DFT results

At the PBEsol level, a two-dimensional crystal of Bi2Se2Te (remark: doubtful) shows an EA of 4.56 eV.
At the HSE06 level, the (0 1 0) facet of Sc2S3 (space group C2/c) (5.4 Å thick film) shows an EA of 3.32 eV.
According to r2SCAN+rVV10, a two-dimensional crystal of IrSF (remark: doubtful) has an EA of 3.80 eV.
According to mBEEF, the (11-20) facet of KCuTe (space group P6_3/mmc) (11.0 Å thick film) has an EA of 2.59 eV.
According to HLE16, a film, in (100) orientation, of Cd2HgTe3 (~14 Å thick ({11-20} of the parent hexagonal lattice), outermost Te replaced by Se) has an EA of 5.30 eV.
According to HISS+SOC, the (1 0 0) facet of CaPtH4 (space group Immm) (7.7 Å thick film) has an EA of 3.36 eV.
At the r²SCAN level, the (0 1 0) facet of Sr2CaP4 (space group Fdd2) (4.3 Å thick film) shows an EA of 1.59 eV.
According to rMS-RPBEl, the (0 1 0) facet of Cs2PbSbH (space group P2_1/m) (11.6 Å thick film) has an EA of 2.39 eV.
At the rVV10 level, a sheet of CdI2 (space group P-3m1) (1 layer) shows an EA of 4.16 eV.
At the LDA level, the (11-20) surface of delafossite ScCuO2 (space group R-3m) (9.6 Å film) shows an EA of 2.33 eV.
At the PBEsol level, the (0 1 0) facet of Sc2Te3 (space group Immm) (11.5 Å thick film) shows an EA of 4.68 eV.
At the sX-LDA level, the (0 1 0) facet of GaAlBAs3 (space group Cm) (9.4 Å thick film) shows an EA of 4.47 eV.
At the r²SCAN level, the (1 0 0) facet of CaHOF (space group Pmn2_1) (8.8 Å thick film) shows an EA of 0.96 eV.
At the HSE06 level, the (1 0 0) facet of ordered AlP0.6Sb0.4 (space group Imm2) (4.1 Å thick film) shows an EA of 3.49 eV.
At the SOGGA level, the (1 0 0) facet of Zn2NBr (space group Pna2_1) (6.2 Å thick film) shows an EA of 3.51 eV.
At the HSE06 level, the (001) surface of LaSeO3F (space group P21/m) (13.4 Å film) shows an EA of 0.90 eV.
At the LDA level, a two-dimensional crystal of BiSbSTe2 shows an EA of 4.76 eV.
At the r2SCAN+D3(BJ)-ATM level, a sheet of ZrPtSSe3 (space group Pm) (1 layer) (remark: doubtful) shows an EA of 4.84 eV.
According to PBEsol, the (11-20) surface of YAgS2 (space group P3m1) (4.0 Å film) has an EA of 3.33 eV.
At the HSEsol level, the (100) surface of CaMnF6 (space group C2/m) (3.9 Å film) shows an EA of 5.38 eV.
At the HSE06 level, a sheet of ZrMoSe4 shows an EA of 5.42 eV.
According to r2SCAN+rVV10, the (11-20) surface of PbRu2O6 (space group P-31m) (10.5 Å film) has an EA of 5.49 eV.
At the LDA level, a two-dimensional crystal of InGa2Te3 shows an EA of 3.87 eV.
According to r2SCAN+rVV10, the (0 0 1) facet of LiFeSn2O6 (space group C2/c) (11.0 Å thick film) (remark: not the ground state) has an EA of 5.54 eV.